Computed values

Calculations on BePuF5 in C2/c with hybrid DFT (HSE06) yield a computed minimum direct band gap of 3.86 eV.
Calculations on K2ZnPu3O12 in P-1 with DFT (r2SCAN) yield an n-type DOS effective mass of 6.9 m₀, a NC (300 K) of 4.5e+20 cm^-3, a separation between the lowest conduction band and the next one of the same spin of 0.11 eV, an energy offset to the CBM of the other spin channel of 0.07 eV, a valence-band hole effective mass of 25 m₀ and a hole density-of-states effective mass of 10 m₀.
With DFT (r2SCAN), we obtain for Pd2CuAg in R3m an abs. cross section per particle volume (small sphere in water, 400–700 nm) of 20 μm²/μm³ and an abs. cross section per particle volume (small sphere in water, 700–1350 nm) of 5.1 μm²/μm³.
Calculations on Y6CoRh5 in Cmmm with DFT (r2SCAN) yield an average net Bader charge per Y atom of 1.59 e, an average net Bader charge per Co atom of -1.11 e and an average net Bader charge per Rh atom of -1.68 e.